Computed values

TaMoSe4 (Cm), sheet, 1 layer by optB88-vdW (remark: doubtful: it includes the strain energy of another functional's geometry) => formation energy per atom -0.64 eV/atom
monoclinic Ga$_{4}$Al$_{3}$As$_{7}$ (Cm), $\mathrm{Si_{Al}}$ (site 2 of 3), 1 in 6 by PET-MAD-S 1.6 (machine-learned potential) => substitution energy E$_{sub}$ 1.22 eV
orthorhombic HfTiO$_{4}$ (110) surface (Pmc2$_{1}$), 3.6 Å film by PET-OMAD-S (machine-learned potential) => surface energy σ 0.46 J m⁻²
orthorhombic Cr$_{3}$AlO$_{4}$Cl$_{4}$ (Amm2), sheet, 2 layers by r2SCAN meta-GGA => net magnetization 0.75 μ_B/atom
ScNbC2 (R-3m) by GGA-PBEsol => minimum optical phonon frequency ω$_{min}$ at the Γ point (imaginary modes negative) 210.4 cm-1
hexagonal Ni$_{3}$Cu$_{3}$Sn$_{2}$ (P$\bar{6}$m2) by MACE-MPA-0 (machine-learned potential) => bulk modulus K 129 GPa
rhombohedral KCu$_{4}$As$_{2}$ (R$\bar{3}$m), $\mathrm{Zn_{As}}$, 1 in 8 by GGA-PBE => a 4.167 Å, cell length c 25.97 Å, average distance from the impurity site to the 7 nearest atoms 2.522 Å, ΔV$_{atom}$/V$_{atom}$ 0.637 %
trigonal PdNiSi (P3m1) by r2SCAN meta-GGA => computed band gap E$_{g}$ 0.00 eV
Ca2SnO4 (Pbam) by GGA-PBE => formation energy per atom -2.47 eV/atom
monoclinic Fe$_{3}$CoPdNi (010) surface (Cm), 7.2 Å film by PET-OMat-S (machine-learned potential) => surface energy σ 2.17 J m⁻²
CaPb3I8 (P-3m1), sheet, 1 layer by PET-OMat-S+D3(BJ) (machine-learned potential) => formation energy per atom -1.13 eV/atom
Ag2In3 (P-3m1), (10-10) surface, 12.4 Å film by PW91 => N(E) within ~0.2 eV of E$_{F}$ 0.473 states/eV per atom
cubic Ga$_{4}$AsP$_{3}$ (P$\bar{4}$3m), $\mathrm{V_{As}}$[0], 32-atom cell by GGA-PBE => computed width of the largest electronic gap close to E$_{F}$ 0.840 eV, computed E$_{LUMO}$ − E$_{HOMO}$ 0.000 eV [expt.: GaP0.75As0.25 (alloy, F-43m): band gap = 2.12 eV (300 K, indirect, single-crystal epitaxial film, optical measurement)]
monoclinic Bi$_{4}$Sb$_{2}$Te$_{9}$ (C2/m), sheet, 2 layers by PBE+D3 => computed E$_{g}$^dir 0.575 eV
CaTe, (110) film, about 9 Å thick, with Zn for the outermost Ca by HSE06 hybrid DFT (remark: doubtful: the step to a band edge, which was taken from another method's bands, may not hold here) => E$_{vac}$ − E$_{VBM}$ 6.04 eV
NiAs-type BiNi (10$\bar{1}$0) surface, 3.6 Å film by GGA-PBEsol => mean nearest-neighbour distance 2.608 Å, extent of the slab's atomic coordinates along the surface normal 2.069 Å, minimum interatomic distance 2.581 Å
hexagonal Al$_{2}$SeS (P$\bar{6}$m2), $\mathrm{Hg_{Al}}$ (next to 1 Al and 3 S), 1 in 16 by PBE+D3(BJ) => substitution energy E$_{sub}$ 1.79 eV
trigonal BAlP$_{2}$ (P3m1) by PBE0 (remark: doubtful: the k-points may have missed a band edge, or a crossing of bands) => computed width of the largest electronic gap close to E$_{F}$ 1.960 eV, computed E$_{LUMO}$ − E$_{HOMO}$ 1.960 eV
BaNi2As2 (C2/m), (001) surface, 7.8 Å film by GGA-PBEsol => N(E) within ~0.2 eV of E$_{F}$ 0.562 states/eV per atom
monoclinic TiSnSe$_{4}$ (P2$_{1}$/m), $\mathrm{In_{Sn}}$, 16.7% In by r2SCAN+rVV10 => N(E) within ~0.4 eV of E$_{F}$ 0.216 states/eV per atom
rhombohedral GaAlNP (11$\bar{2}$0) surface (R3m), 8.7 Å film by GGA-PBE => electron affinity χ 4.37 eV
rhombohedral Cd$_{3}$SSe$_{2}$ (R3) by GGA-PBE => computed width of the largest electronic gap close to E$_{F}$ 0.762 eV, computed E$_{LUMO}$ − E$_{HOMO}$ 0.762 eV
hexagonal LaCu$_{2}$ (10$\bar{1}$1) surface (P6/mmm), 10.5 Å film by PBE+D3(BJ) => N(E) within ~0.2 eV of E$_{F}$ 0.784 states/eV per atom
tetragonal ScIn$_{3}$N$_{4}$ (P4/mmm), under -3% of biaxial strain in the (001) plane by GGA-PBEsol => a 4.475 Å, cell length c 4.726 Å